Calculated properties

According to HSE06, the vacancy–scandium complex (V_N–Sc_Ga) in GaN (charge -1, spin 1, about Cs symmetry, nucleus: Ga with 4 N at 1.92 to 1.95 Å, 5.42 Å from the atom with the most spin, mean of 2 alike) (remark: the ground state is unsure) has a quadrupole coupling eQVzz/h of ⁶⁹Ga of -5.68 MHz, a field-gradient asymmetry η of 0.46, a net spin on the atom (in its Voronoi cell) of 0.010 electrons, a net s spin on the atom (in its PAW sphere) of 0.004 electrons, a net p spin on the atom (in its PAW sphere) of 0.005 electrons and a net d spin on the atom (in its PAW sphere) of 0.001 electrons.